DFT-r2SCAN run on scheelite VGdO4, at a temperature of 600 K finished: lattice thermal conductivity within one 100 nm grain (a) = 2.9 W/(m K), lattice thermal conductivity within one 100 nm grain (b) = 2.9 W/(m K), lattice thermal conductivity within one 100 nm grain (c) = 2.4 W/(m K)